Computed values

| Crystal | Symmetry | System | Theory | r<sub>min</sub>(Ba–O), charge state q = +3 [Å] | off-centre displacement of the Ba atom at charge +3 [Å] | r<sub>min</sub>(Ba–O), charge state q = +2 [Å] | off-centre displacement of the Ba atom at charge +2 [Å] | r<sub>min</sub>(Ba–O), charge state q = +1 [Å] | off-centre displacement of the Ba atom at charge +1 [Å] |
|---|---|---|---|---|---|---|---|---|---|
| rhombohedral yttrium oxyfluoride | R-3m, #166 | point defect Ba<sub>Y</sub> | HSE06 | 2.48 | 0.03 | 2.48 | 0.16 | 2.49 | 0.10 |